Heusler NbRu2Al, neutral vacancy on the ruthenium sublattice, 32-atom supercell by SCAN → density of electronic states g(E) within roughly 0.4 eV on either side of the Fermi level 0.287 states/eV per atom
HfNbO4 (P-4m2), neutral Li interstitial, 24-atom cell by r²SCAN+rVV10 (remark: doubtful) → density of electronic states g(E) within roughly 0.4 eV on either side of the Fermi level 0.569 states/eV per atom
ReMoS2Se2 (C2/m), Sb substituting for Se (next to 1 Mo and 2 Re), 12.5% Sb by GGA-PBEsol → density of electronic states g(E) within roughly 0.4 eV on either side of the Fermi level 0.329 states/eV per atom
B1 ScN, tantalum replacing scandium, 1 in every 16 substituted by GGA-PBE → density of electronic states g(E) within roughly 0.4 eV on either side of the Fermi level 0.113 states/eV per atom
Si4C (I-4m2), antimony replacing silicon (site 5 of 5), x_Sb = 12.5% by optB88-vdW → density of electronic states g(E) within roughly 0.4 eV on either side of the Fermi level 0.205 states/eV per atom
MAX-phase Nb2GaC, neutral vacancy on the gallium sublattice, 32-atom supercell by GGA-PBE → density of electronic states g(E) within roughly 0.4 eV on either side of the Fermi level 0.454 states/eV per atom
NbMoIr2Si2 (Pmc21) by r²SCAN → density of electronic states g(E) within roughly 0.4 eV on either side of the Fermi level 0.395 states/eV per atom, near-EF spin polarization 3.88 %, largest single-site spin moment (m_max) 0.691 μB
Ti2MoAl (Fm-3m) by DFT-LDA → density of electronic states g(E) within roughly 0.4 eV on either side of the Fermi level 0.687 states/eV per atom
Si7Ge (R3) by GFN1-xTB (tight binding) → density of electronic states g(E) within roughly 0.4 eV on either side of the Fermi level 0.208 states/eV per atom, alloy formation energy referenced to the Ia-3 phases of silicon and germanium -52.83 meV per atom
WTaS3Se (P3m1), neutral sulfur-on-tungsten antisite, 24-atom supercell by r²SCAN+rVV10 → density of electronic states g(E) within roughly 0.4 eV on either side of the Fermi level 0.477 states/eV per atom
Fe2B (I4/mcm), neutral hydrogen in an interstitial position, 24-atom supercell by GGA-PBEsol → density of electronic states g(E) within roughly 0.4 eV on either side of the Fermi level 0.829 states/eV per atom, near-EF spin polarization -7.57 %, total spin moment per cell 25.47 μB, largest single-site spin moment (m_max) 1.710 μB
Si2CGe (Pmn21), indium replacing silicon (3-fold site), x_In = 12.5% by RPBE → density of electronic states g(E) within roughly 0.4 eV on either side of the Fermi level 0.093 states/eV per atom
WRuO4 (P-421m), neutral vacancy on the oxygen sublattice (next to 1 Ru and 2 W), 24-atom supercell by GGA-PBEsol → density of electronic states g(E) within roughly 0.4 eV on either side of the Fermi level 0.284 states/eV per atom
WZrSe4, two-dimensional crystal by GGA-PBEsol → density of electronic states g(E) within roughly 0.4 eV on either side of the Fermi level 0.532 states/eV per atom, average in-plane Young's modulus Y2D 76.28 N/m
TaN (P-3m1), neutral H interstitial, 36-atom cell by GGA-PBEsol → density of electronic states g(E) within roughly 0.4 eV on either side of the Fermi level 0.258 states/eV per atom
Hf3Zr3CN5 (P2/m), neutral hafnium-on-zirconium antisite (next to 6 N), 24-atom supercell by GGA-PBEsol → density of electronic states g(E) within roughly 0.4 eV on either side of the Fermi level 0.286 states/eV per atom